| Crystal | Case | Functional | Remark | net growth per cycle (GPC) of Mo at 100 °C [atoms/nm²] | net growth per cycle (GPC) of Si at 100 °C [atoms/nm²] | net growth per cycle (GPC) of Mo at 200 °C [atoms/nm²] | net growth per cycle (GPC) of Si at 200 °C [atoms/nm²] |
|---|---|---|---|---|---|---|---|
| thermal ALD of MoSi2 on Mo/Si-terminated tetragonal MoSi2(110) from Mo(N(CH3)2)4, then SiH3Cl | doses: 10 Pa for 2 s then 100 Pa for 10 s, with 5 s purges | a mean-field microkinetic model on rev-vdW-DF2 (worse than guessing on published processes) | this model missed its lab check; growth from the precursor alone may be false; the model has no sink for the precursor's carbon, so any that stays limits growth; some by-products' volatility is assumed; saturation is unsure, as dense layers rebuild the surface; no growth of MoSi2, with solid SiC favoured; that may be false, as this functional puts deposition too far uphill | 0.00 | 0.00 | 0.086 | 0.17 |